DFT results

H interstitial in 3:1:2 (In:Al:Zn) amorphous In-Al-Zn oxide, sample #2, 154 atoms by r²SCAN + transition-state theory (remark: a learned potential made the glass; the activation energy is too high, to judge by measurements on In-Ga-Zn oxides) => log10 of the defect's diffusivity in cm²/s (charge +1, at 100 °C) -18.6, log10 of the defect's diffusivity in cm²/s (charge +1, at 200 °C) -15.0, log10 of the defect's diffusivity in cm²/s (charge +1, at 300 °C) -12.6, log10 of the defect's diffusivity in cm²/s (charge +1, at 400 °C) -11.0